At the r2SCAN+rVV10 level, HCl on Cl-terminated Si(111), all top-layer Si dangling bonds capped by Cl (molecularly adsorbed at 0.87 per nm²) shows a shortest nonbonded distance from adsorbate H to surface Cl of 2.80 Å and a largest change in Cl-H bond length on adsorption of 0.004 Å.
At the PBEsol + Landauer transport level, W substituting for Si at the Σ11 (113)[1-10] symmetric tilt grain boundary in fluorite CoSi2 (2.13 solute atoms per nm²) (remark: the same calculation in r2SCAN missed its lab check on pure metals' clean boundaries; may not be converged) shows a specific resistance added to the clean boundary's of 2 fΩ m², a specific resistance of 3.87 fΩ m², a mean electron reflection probability of 75.8 % and a Landauer conductance per area of 0.1958 ×10¹⁵ S/m².
At the a mean-field microkinetic model on optB88-vdW//rev-vdW-DF2 (worse than guessing on published processes) level, Mo thermal ALD on Mo(110) with MoO2Br2 as the precursor and N2H4 as the co-reactant (doses: 10 Pa for 2 s then 100 Pa for 10 s, with 5 s purges) (remark: this model missed its lab check; saturation is unsure, as dense layers rebuild the surface; no growth of Mo, with solid MoN favoured; that may be false, as this functional puts deposition too far uphill; not yet steady) shows a net Mo growth per cycle (100 °C) of 0.00 atoms/nm².
At the CCSD(T)//ωB97X-D3(BJ) level, the RuCl2Br⁻ + Cl dissociation channel of electron attachment to an isolated RuCl3Br molecule (remark: not checked against measurements; a large triples correction; a ground state's spin is unsure) shows a thermochemical threshold energy at 0 K of -1.40 eV.
According to DD-PBE0 on r2SCAN+rVV10 geometries, anatase TiO2 with 1 Ge for Ti in 16 formula units (stress-free, space group P-4m2) (remark: not checked against measurements) has a computed band gap of 3.52 eV.
At the PBE0-D3(BJ)//ωB97X-D3(BJ) level, the gas-phase oxidative addition Pt(CH3)2(cod) + H2O → PtH(CH3)2(cod)(OH) (cod: 1,5-cyclooctadiene) (remark: the same calculation in ωB97M-V missed its lab check on transition metals' reaction enthalpies; the path may end in a higher isomer of the product) shows a reaction enthalpy at 298 K of 107.5 kJ/mol.
According to HSE06 + Boltzmann transport with a constant mean free path, Ti6O (space group P-31m, No. 162) (at the r2SCAN equilibrium geometry) (remark: the same calculation in r2SCAN missed its lab check; the mean Hall coefficient's sign depends on the scattering that is assumed; so anisotropic that a polycrystal's value can lie far from the mean) has an ordinary weak-field Hall coefficient at 295 K (negative if electron-like) (field along a) of -1.28 ×10⁻¹⁰ m³/C, an ordinary weak-field Hall coefficient at 295 K (negative if electron-like) (field along c) of 2.48 ×10⁻¹⁰ m³/C and an ordinary weak-field Hall coefficient at 295 K (negative if electron-like) (averaged over directions) of -0.025 ×10⁻¹⁰ m³/C.
According to LAK on r2SCAN geometries, an O vacancy (charge +1; the missing O was bonded to 2 In and 2 Zn; nearest metals Zn at 1.9 Å, In at 2.2 Å, In at 2.3 Å, Zn at 2.5 Å and Zn at 3.2 Å) in amorphous InGaZnO4 cooled from the melt at 270 K/ps (remark: not checked against measurements; a learned potential made the glass; this form is never the stable one in HSE06) has a standard deviation of the whole ESR pattern from In, Ga and H hyperfine splittings of 148.8 mT, a standard deviation of the whole ESR pattern from In, Ga and H hyperfine splittings (without the nucleus that adds most) of 25.4 mT and a participation ratio of the spin (as a share of a cell of about 170 atoms) of 0.086.
At the ωB97M-V//ωB97X-D3(BJ) level, the gas-phase ion-pair dissociation e⁻ + ReO2F → ReO2⁺ + F⁻ + e⁻ (remark: not checked against measurements; a ground state's spin is unsure) shows a thermochemical threshold energy at 0 K of 12.07 eV.
At the optB88-vdW//rev-vdW-DF2 level, Zn adatom on Ru(0001) (remark: the same calculation in rev-vdW-DF2 missed its lab check on binding energies) shows a harmonic free energy of adsorption at 10 Pa (200 °C) of -0.63 eV, a harmonic free energy of adsorption at 10 Pa (300 °C) of -0.43 eV and a harmonic free energy of adsorption at 10 Pa (400 °C) of -0.23 eV.
At the HSE06 level, Sn on La's site in hexagonal La2O3 (space group P-3m1) (in its lowest form at each charge) (remark: not checked against measurements) shows a change in formation energy at a hydrostatic volume change of -1.5% (charge -1, Fermi level at the valence band top) of 20 meV, a change in formation energy at a hydrostatic volume change of +1.5% (charge -1, Fermi level at the valence band top) of -33 meV, a change in formation energy at -2% biaxial strain in the (001) plane (charge -1, Fermi level at the valence band top) of 1 meV, a change in formation energy at +2% biaxial strain in the (001) plane (charge -1, Fermi level at the valence band top) of -176 meV, a change in formation energy at -1% strain under uniaxial stress along [100] in the most favourable orientation (charge -1, Fermi level at the valence band top) of -32 meV and a change in formation energy at +1% strain under uniaxial stress along [100] in the most favourable orientation (charge -1, Fermi level at the valence band top) of -21 meV.
At the B2GP-PLYP-D3(BJ)//ωB97X-D3(BJ) level, the InHCl⁻ + Cl dissociation channel of electron attachment to an isolated InHCl2 molecule (remark: not checked against measurements) shows a thermochemical threshold energy at 0 K of 1.69 eV.
At the r2SCAN+rVV10 level, Hf-substituted Al0.75Sc0.25N in the rocksalt structure (cation-site occupancy: 12.5% Hf, 4.17% compensating vacancies) (stress-free, Al28Sc12Hf6N48 SQS supercell, one configuration) shows a volume per cation site of 19.25 Å³.
At the RPBE//r2SCAN+rVV10 level, the etch step (*CH2)2(*O)SiF + H(g) → (*CH2)(*O)SiF• + *CH3 (H• breaking the Si-C back bond, from the C side; CH2 in place of two of the site's O neighbours) on α-cristobalite SiO2(101) with 4.9 single silanols per nm² (1.63 nm² cell) (remark: r2SCAN+rVV10 missed its lab check on barriers; semilocal DFT tends to lower or remove radicals' barriers; the product probably lies well above its usual form) shows a reverse barrier of 1.21 eV.
According to PBEsol + Boltzmann transport with a constant relaxation time, LuB2C (space group Pbam, No. 55) (geometry optimized at the r²SCAN level, axis convention c < a < b) (remark: the same calculation in r2SCAN missed its lab check on Hall coefficients for a constant mean free path; so anisotropic that a polycrystal's value can lie far from the mean) has an ordinary weak-field Hall coefficient at 295 K (negative if electron-like) (field along a) of 0.184 ×10⁻¹⁰ m³/C, an ordinary weak-field Hall coefficient at 295 K (negative if electron-like) (field along b) of 2.31 ×10⁻¹⁰ m³/C, an ordinary weak-field Hall coefficient at 295 K (negative if electron-like) (field along c) of 4.30 ×10⁻¹⁰ m³/C and an ordinary weak-field Hall coefficient at 295 K (negative if electron-like) (averaged over directions) of 2.27 ×10⁻¹⁰ m³/C.
At the rev-vdW-DF2 level, WCl6 adsorbed on Ir(111), with a quarter layer of O in fcc hollows (2×2) (coverage 0.98 per nm², intact) (remark: not checked against measurements; partly dissociated, with a bond stretched by over 18%; at best metastable, as a reacted form is lower in r2SCAN+rVV10) shows an adsorption energy (negative if bound) of -1.08 eV.